| Crystal | Theory | Remark | Result |
|---|---|---|---|
| single Au adatom at an A step (with a square microfacet) of Pt(111) | transition-state theory on RPBE with PBEsol's prefactor | the same calculation in r2SCAN+rVV10 missed its lab check on barriers | hop-over (roll-over) step-descent rate per path at 25 °C 4.6e+09 s⁻¹; hop-over (roll-over) step-descent rate per path at 100 °C 1.4e+10 s⁻¹; hop-over (roll-over) step-descent rate per path at 250 °C 4.8e+10 s⁻¹ |
| single Mg adatom at an A step (with a square microfacet) of Cu(111) | transition-state theory on RPBE with r2SCAN+rVV10's prefactor | the same calculation in r2SCAN+rVV10 missed its lab check on barriers | hop-over (roll-over) step-descent rate per path at 25 °C 1.2e+06 s⁻¹; hop-over (roll-over) step-descent rate per path at 100 °C 2.2e+07 s⁻¹; hop-over (roll-over) step-descent rate per path at 250 °C 6e+08 s⁻¹; hop-over (roll-over) step-descent rate per path at 400 °C 3.8e+09 s⁻¹ |
| one Au adatom at the triangular-microfaceted B step of the Al(111) surface | transition-state theory on RPBE with r2SCAN+rVV10's prefactor | the same calculation in r2SCAN+rVV10 missed its lab check on barriers; only a scale, as the barrier is under 3 kT | hop-over (roll-over) step-descent rate per path at 400 °C 1.3e+11 s⁻¹ |
| one Pt adatom at the triangular-microfaceted B step of the Hf(0001) surface | transition-state theory on RPBE with PBEsol's prefactor | the same calculation in r2SCAN+rVV10 missed its lab check on barriers; the program warned about an electronic state | hop-over (roll-over) step-descent rate per path at 25 °C 4.3e-11 s⁻¹; hop-over (roll-over) step-descent rate per path at 100 °C 1.6e-06 s⁻¹; hop-over (roll-over) step-descent rate per path at 250 °C 0.25 s⁻¹; hop-over (roll-over) step-descent rate per path at 400 °C 200 s⁻¹ |
| single Pd adatom at a B-type step on Pd(111) | transition-state theory on r2SCAN+rVV10 with PBEsol's prefactor | this method missed its lab check on barriers; the slab's magnetism may be an artefact | hop-over (roll-over) step-descent rate per path at 25 °C 16 s⁻¹; hop-over (roll-over) step-descent rate per path at 100 °C 2800 s⁻¹; hop-over (roll-over) step-descent rate per path at 250 °C 970000 s⁻¹; hop-over (roll-over) step-descent rate per path at 400 °C 2.5e+07 s⁻¹ |
| single Sb adatom at an A step (with a square microfacet) of Rh(111) | transition-state theory on r2SCAN+rVV10 with PBEsol's prefactor | this method missed its lab check on barriers; the slab's magnetism may be an artefact | hop-over (roll-over) step-descent rate per path at 25 °C 460 s⁻¹; hop-over (roll-over) step-descent rate per path at 100 °C 39000 s⁻¹; hop-over (roll-over) step-descent rate per path at 250 °C 6.3e+06 s⁻¹; hop-over (roll-over) step-descent rate per path at 400 °C 1e+08 s⁻¹ |
| one Pt adatom at the triangular-microfaceted B step of the Au(111) surface | transition-state theory on PBEsol with r2SCAN+rVV10's prefactor | the same calculation in r2SCAN+rVV10 missed its lab check on barriers; the adatom is metastable, as it's lower once it enters or rearranges the surface | hop-over (roll-over) step-descent rate per path at 25 °C 0.17 s⁻¹; hop-over (roll-over) step-descent rate per path at 100 °C 73 s⁻¹; hop-over (roll-over) step-descent rate per path at 250 °C 73000 s⁻¹; hop-over (roll-over) step-descent rate per path at 400 °C 3.3e+06 s⁻¹ |